Calculated properties

With PBEsol on HSE06 geometries, we obtain for the La_Hf-W_Hf associate in monoclinic hafnia (charge -2, spin 3/2, about C1 symmetry, nucleus: Hf with 7 O at 2.01 to 2.25 Å, 3.87 Å from the atom with the most spin) (remark: hardly checked against measurements for such a metal; the isotropic part lacks core polarization) a ¹⁷⁷Hf Fermi contact hyperfine interaction of 6.21 MHz and a dipolar ¹⁷⁷Hf hyperfine coupling constant T (A∥ = a_iso + 2T) of -0.52 MHz.